First-principles data

formula, symmetry, system, functional, remark, result
interstitial H in amorphous SnO2, -, "156-atom sample no. 5, Fermi level at the conduction band minimum, against ½H2", HSE06 (relaxed in HSE06), a learned potential made the glass; not checked against measurements, "E_form (q = +1, most stable site) -1.61 eV; E_form at the most stable site (q = -1, hydride only for q = -1) 0.93 eV; formation energy of a hydroxyl with two nearby trapped electrons at the most stable site in charge state -1 -0.36 eV"
amorphous In-Ga-Zn oxide (In:Ga:Zn = 4:2:3), -, "O atom (neighbours Zn at 1.90 Å (which has 4 O), Zn at 1.95 Å (4 O), In at 2.20 Å (5 O), In at 2.32 Å (6 O); 2.52 Å from the defect) at an O vacancy with one H 3.4 Å away (charge -1; as H on metal; the missing O was bonded to 1 In, 1 Ga and 2 Zn; the metals nearest to the vacant site are In at 1.4 Å, In at 2.1 Å, In at 2.1 Å, Zn at 3.0 Å and Ga at 3.4 Å)", LAK on r2SCAN geometries, "such values missed their lab check; a learned potential made the glass; metals trap two of the electrons, and in HSE06 such forms are almost never as stable as charge +1", ¹⁷O C_Q -1.69 MHz; quadrupole asymmetry parameter η 0.26
amorphous In-Zn oxide (In:Zn = 1:1), -, "O atom (neighbours Zn at 1.98 Å (which has 4 O), Zn at 1.98 Å (3 O), Zn at 2.08 Å (6 O), In at 2.23 Å (6 O); 2.5 Å from the defect) at an O vacancy holding one H (charge -1; as H on metal; the missing O was bonded to 1 In and 3 Zn; nearest metals Zn at 2.2 Å, Zn at 2.2 Å, Zn at 2.2 Å, In at 2.3 Å and Zn at 2.7 Å)", HSE06 ΔSCF on r2SCAN geometries, "not checked against measurements; a learned potential made the glass; it may ionize in a larger cell; metals trap two of the electrons, and in HSE06 such forms are almost never as stable as charge +1; without the cell's charged background, about 0.2 eV higher per unit of positive charge", core-electron binding energy shift ΔCEBE of O 1s from the O mean in the defect-free film -0.07 eV
single-atom F adsorbate on free-standing monolayer 2H-WSe₂ at −2% biaxial strain, -, -, dielectric-dependent range-separated hybrid r2SCAN, -, equilibrium charge state at midgap -1 e; q_max (stable charge states) 1 e; lowest accessible stable charge state q -1 e
CuCl₂ (001), -, "reaction Cu* + 2 Cl* + 2 CF3COOH(g) → Cu vacancy + Cu(CF3COO)2(g) + 2 HCl(g) at a top Cu atom (originally bonded to 4 Cl), surface unit cell of 1.67 nm²", r2SCAN+rVV10, this method missed its lab check on which materials etch; a lower magnetic state may exist, overall reaction energy per atom removed 3.74 eV
cubic yttrium sesquioxide, -, "point defect N_O, total magnetic moment 2 μB for q = +3 and 1 μB for q = +2", HISS, it has rearranged away from the named sites; one charge is never the lowest (negative U); such values missed their lab check, 0 K emission peak width (FWHM) for capture of a CBM electron by the +3 charge state 0.59 eV
amorphous In-Ga oxide (In:Ga = 1:5), -, "Ga atom (bonded to 4 O at 1.84 to 1.91 Å) (the lower in coupling of 2 such), defect-free, quenched sample 8", HSE06 on r2SCAN geometries, such values missed their lab check; a learned potential made the glass, nuclear quadrupole coupling constant C_Q of ⁷¹Ga -18.2 MHz
CHCNH(a) → CHCN(a) + H(a) on CoSi₂(110)-Co/Si, -, -, optB88-vdW//rev-vdW-DF2, the same calculation in rev-vdW-DF2 missed its lab check, reaction barrier measured from the adsorbed reactant 1.00 eV
"step CoCl₂* → CoCl* + Cl* on Cl-precovered CoAl(110) (Al/Co termination, 6.6 Cl nm⁻²)", -, 0.91 nm² surface supercell, RPBE//rev-vdW-DF2, the saddle has no imaginary mode on a rigid slab, "reaction barrier measured from the adsorbed reactant 0.50 eV; reverse Ea relative to isolated adsorbed products 0.39 eV; apparent activation barrier, referenced to the gas-phase reactant -0.13 eV"
clean Ti(0001), -, "Cl atom (bonded to 3 Ti of the surface) of the adsorbed product of the step WCl5 → WCl4* + Cl*, adsorbed at an areal density of 0.84/nm²", PBEsol ΔSCF on r2SCAN+rVV10 geometries, "its lab check passed, but had no case like this; the product may have lower forms", BE(Cl 2p3/2) relative to the Fermi edge with single-line experimental calibration 199.67 eV
amorphous In-Zn-O with In:Zn = 1:3, -, "Zn atom (neighbours O at 1.99, 2.01 and 2.06 Å; H at 1.56 Å; nearest metal Zn at 2.88 Å; 1.56 Å from the defect) at interstitial H (charge -1; as H on metal; nearest metals Zn at 1.6 Å, Zn at 2.4 Å, Zn at 2.4 Å, Zn at 2.7 Å and Zn at 3.2 Å)", r2SCAN meta-GGA, "not checked against measurements; a learned potential made the glass; usually not the lowest form at this charge; includes a lasting rearrangement of the glass; without the cell's charged background, about 0.2 eV higher per unit of positive charge; with the core hole its sign may differ", "Zn 1s binding energy shift in the initial-state approximation, relative to the Zn mean in the pristine film 0.67 eV; initial-state ΔBE(Zn 1s) vs. the same atom without the defect 0.32 eV"
wurtzite GaN, P63mc, "In on Ga's site next to Mn on Ga's site, charge 0, spin 2, about Cs symmetry, nucleus: Ga with 4 N at 1.94 to 1.95 Å, 3.15 Å from the atom with the most spin, mean of 2 alike", HSE06 hybrid DFT, the isotropic part lacks core polarization, "⁶⁹Ga isotropic hyperfine coupling 14.7 MHz; b(⁶⁹Ga) (axial hf term, A∥ = a + 2b) 0.89 MHz"
amorphous In-Zn-O with In:Zn = 1:2, -, "O atom (bonded to 2 In and 2 Zn; 3.15 Å from the defect) at an O vacancy holding one H (charge +1; as H on metal; the missing O was bonded to 4 Zn; nearest metals Zn at 1.9 Å, Zn at 1.9 Å, Zn at 2.0 Å, Zn at 2.5 Å and Zn at 3.5 Å)", r2SCAN meta-GGA, "not checked against measurements; a learned potential made the glass; without the cell's charged background, about 0.2 eV higher per unit of positive charge; with the core hole its sign may differ", "O 1s binding energy shift in the initial-state approximation, relative to the O mean in the pristine film 0.23 eV; initial-state ΔBE(O 1s) vs. the same atom without the defect 0.14 eV"
"Ru(0001) with 0.25 ML of O in hcp hollows, (2×2)", -, "band of the C-C stretch of CH bonded to two C and Pt (mixed with the bend of CH bonded to two C and Pt; the 3rd highest in wavenumber of 4 such; one mode per cell) at the reacting site after the step Pt(MeCp)Me3 → C9H15Pt* + H* (Pt(MeCp)Me3 dissociates at a C-H bond of the ring's methyl), 1.0 nm² supercell", r2SCAN+rVV10, such values missed their lab check in r2SCAN+rVV10; the product may have lower forms, harmonic vibrational frequency 1313 cm⁻¹; harmonic wavenumber ν̃ of the deuterated analogue (D instead of H) 1252 cm⁻¹
the reaction Mo(CO)6* → Mo(CO)5* + CO* on Si-terminated tetragonal MoSi2(112) precovered with 4.8 I per nm², -, 1.65 nm² cell, harmonic transition-state theory on RPBE//rev-vdW-DF2, "may be too fast, as any rise to the separated fragments isn't counted", decadic logarithm of the reactive sticking coefficient at 300 °C in the absence of blocking by the layer -24.2
"H-containing amorphous SiOCN (11 at.% H, simulated as Si₄₀O₄₀N₁₈C₁₀H₁₄)", -, "reaction Si-O + H2S → Si-SH + H-O of one molecule with one Si-O bond, one bond selected for low ETS, r = 1.63 Å, CN(attacked Si) = 4 O, CN(leaving O) = 2 Si, θ(Si–O–Si) = 144°", r2SCAN+rVV10, not checked against measurements; the glass is a bond-switching model, ΔE(free molecule + empty glass → pre-reaction complex) -0.64 eV
H₃O⁺-mediated Al–N bond hydrolysis in AlCl₂(H₂O)–NH₂ (AlN cluster model) in aqueous solution, -, "hydrolytic pathway, 1 M etchant, 3 added explicit waters", PBE0-D3(BJ)/SMD//B3LYP-D4, "this method missed its lab check; the change with temperature is unreliable; the metal has fewer neighbors than in many solids, so may react far more easily than its film; the metal may hold too few waters; ωB97M-V's barriers on metals are below measured ones", base-10 logarithm of the per-bond Eyring rate in s⁻¹ at 80 °C and an etchant concentration of 1 mol L⁻¹ 4.4; base-10 logarithm of the per-bond Eyring rate in s⁻¹ at 160 °C and an etchant concentration of 1 mol L⁻¹ 4.3
"amorphous multicomponent oxide with In, Ga and Zn cations in a mole ratio of 4:1:1", -, "O atom (bonded to 2 In, 1 Ga and 1 Zn; 3.36 Å from the defect) at an O vacancy holding one H (charge +1; as H on metal; the missing O was bonded to 2 In, 1 Ga and 1 Zn; nearest metals Ga at 1.9 Å, In at 2.3 Å, Zn at 2.5 Å, In at 2.7 Å and In at 3.9 Å)", r2SCAN meta-GGA, "such values missed their lab check; a learned potential made the glass; the sign means little, as η is near 1", ¹⁷O C_Q -1.62 MHz; quadrupole asymmetry parameter η 0.92
zinc-blende gallium monoarsenide, F4̄3m, "nearest-neighbor V_Ga–As_Ga pair, charge 0, spin 1/2, about C1 symmetry, nucleus: As with 3 Ga at 2.42 to 2.45 Å, 3.66 Å from the atom with the most spin", r2SCAN on HSE06 geometries, probably depends on the cell's size; the isotropic part lacks core polarization; in a test radical the isotropic part was over 25% off the all-electron value, "⁷⁵As isotropic hfcc 69.9 MHz; b(⁷⁵As) (anisotropic hf term, A∥ = a + 2b) 12.2 MHz"
β-Si3N4(10-10) with 4.5 NH2 and 4.5 NH per nm², -, "surface N atom (bonded to 2 H and Si, and to Al of the adsorbate; donating an H bond to N; level with the adsorbate-free surface's top heavy atom; one of 2 alike) beside intact adsorbed AlCl3, coverage 0.76 per nm²", r2SCAN+rVV10, -, shortest N–H bond length 1.02 Å; longest N–H bond length 1.03 Å; length of the N–Si bond 1.80 Å; d(N–Al_ads) 2.02 Å; donated H-bond length (H···N) 1.91 Å
the reaction TiCpCl3* + H* → TiCl3* + CpH* on Al-terminated Al3Ti(110) precovered with 17.1 H per nm², -, 1.4 nm² cell, harmonic transition-state theory on r2SCAN+rVV10//rev-vdW-DF2, "the same calculation in rev-vdW-DF2 missed its lab check on clean surfaces' barriers; the layer rearranges into a higher form than its reference, and a lower one may exist; the barrier may be too high, as the path starts above the reactants' lowest state; the search may have missed a lower arrangement of the layer; a lower path, on which other bonds change too, may exist; the path may rise further; only an estimate, as no saddle converged; may be too fast, as any rise to the separated fragments isn't counted", base-10 logarithm of the per-site forward rate constant in s⁻¹ at 200 °C and unit coverages -28.2; base-10 logarithm of the per-site forward rate constant in s⁻¹ at 300 °C and unit coverages -20.8; base-10 logarithm of the per-site forward rate constant in s⁻¹ at 400 °C and unit coverages -15.6
gaseous YHEt2, -, name: diethylhydridoyttrium, binary-encounter-Bethe (BEB) theory on Hartree-Fock orbitals with an ωB97M-V threshold, not checked against measurements, "rate coefficient for ionization by electron impact (Maxwell–Boltzmann distribution, k_BT_e = 2 eV) 8.9e-16 m³/s; rate coefficient for ionization by electron impact (Maxwell–Boltzmann distribution, k_BT_e = 3 eV) 5.6e-15 m³/s; rate coefficient for ionization by electron impact (Maxwell–Boltzmann distribution, k_BT_e = 5 eV) 2.9e-14 m³/s"
fluorinated β-Ga₂O₃(010) slab with a terminal F density of 2.9 nm⁻² and a bridging F density of 8.7 nm⁻², -, "etch step HCl(g) → Cl (on 1 Ga) + H (on 1 O) (HCl splitting its H-Cl bond, starting over Ga and O), 1.37 nm² supercell", r2SCAN+rVV10, "the surface is metastable, as it has a lower form", "calculated thin-slab energy gap before the reaction step, taking surface states into account 3.27 eV; calculated electronic band gap of the thin slab in the transition structure, with surface states included 3.26 eV; calculated bandgap of the thin slab with surface states in the adsorbed-product configuration 2.62 eV"
near-interface hydrogen interstitial in SiO₂/Si(001) model 2, -, "1.2 Å into the Si from interface 1, bonded to 2 Si at charge +1, bonded to 1 O at charge -1, Fermi level at the VBM of Si, against H2 molecules", HISS, one site in one model; not checked against measurements, E_form(q = +1) 0.07 eV; E_form(q = 0) 0.75 eV